First-principles data

Calculations on Hf2Au2In (space group P4_2/mnm, #136) with PET-OMat-S (machine-learned potential) yield an E_f of -0.5 eV/atom. With HSE, we obtain for BaCaTe4 (space group P4/nbm, #125) an E_f of -1.3 eV/atom. With optB88-vdW, we obtain for Y8SnSb3Te4 (space group R-3m, #166) (remark: doubtful: it includes the strain energy of another functional's geometry) an E_f of -1.3 eV/atom. Calculations on ScIn2CrO6 (space group R3, #146) with HSE yield an E_f of -2.3 eV/atom. Calculations on K3NbO2Se2 (space group Fmm2, #42) with LDA (remark: doubtful: it includes the strain energy of another functional's geometry) yield an E_f of -1.8 eV/atom. Calculations on SrCa2As2P (space group Amm2, #38) with HSE yield an E_f of -1.2 eV/atom. Calculations on BaMg2O3 (space group Immm, #71) with GGA-PBEsol yield an E_f of -2.7 eV/atom. Calculations on Ta3Al2C (space group P4132) with MS1 (remark: doubtful: it includes the strain energy of another functional's geometry) yield an E_f of -0.4 eV/atom. With SCAN+rVV10, we obtain for AsTeS2 (space group P1, #1) (remark: doubtful: it includes the strain energy of another functional's geometry) an E_f of -0.1 eV/atom. Calculations on Zr8ZnCd3O2 (space group P1, #1) with vdW-DF-cx (remark: doubtful: it includes the strain energy of another functional's geometry) yield an E_f of -0.9 eV/atom. Calculations on Tl2ZnSnSe4 (space group I-42m, #121) with HSE yield an E_f of -0.5 eV/atom. Calculations on a sheet of In6TeS2Se3 (space group Cm) (1 layer) with r²SCAN (remark: doubtful: it includes the strain energy of another functional's geometry) yield an E_f of -0.6 eV/atom. Calculations on Fe2Pd6Au (space group Fmmm) with r²SCAN yield an E_f of -0.1 eV/atom. With GGA-PBEsol, we obtain for In4SbTe3 (space group I4/mmm, #139) an E_f of -0.2 eV/atom. With GGA-PBEsol, we obtain for YCoRuGe2 (space group I-4m2, #119) an E_f of -0.7 eV/atom. With r²SCAN, we obtain for Sc2HfIn3 (space group P4/mmm, #123) an E_f of -0.4 eV/atom. Calculations on LiAuS2 (space group C2/m, #12) with rev-vdW-DF2 (remark: doubtful: it includes the strain energy of another functional's geometry) yield an E_f of -0.6 eV/atom. With TM, we obtain for AgSb2Te4 (space group R-3m, #166) (remark: doubtful: it includes the strain energy of another functional's geometry) an E_f of -0.1 eV/atom. Calculations on CsRbTlBi (space group Imm2, #44) with HSE (remark: doubtful: it includes the strain energy of another functional's geometry) yield an E_f of -0.3 eV/atom. Calculations on LaTa2Fe3 (space group P4/mmm, #123) with optPBE-vdW (remark: doubtful: it includes the strain energy of another functional's geometry) yield an E_f of 0.0 eV/atom. Calculations on LaPdAgSn2 (space group P4/nmm) with rMS-RPBEl (remark: doubtful: it includes the strain energy of another functional's geometry) yield an E_f of -0.7 eV/atom. With HSE, we obtain for Ca3Cu6As3SbP2 (space group P31m) (remark: doubtful: it includes the strain energy of another functional's geometry) an E_f of -0.4 eV/atom. With AM05, we obtain for Ba2SiSeS4 (space group Cm, #8) (remark: doubtful: it includes the strain energy of another functional's geometry) an E_f of -1.3 eV/atom. Calculations on RuRh3 (space group I4/mmm, #139) with PET-OMAD-S (machine-learned potential) yield an E_f of 0.0 eV/atom.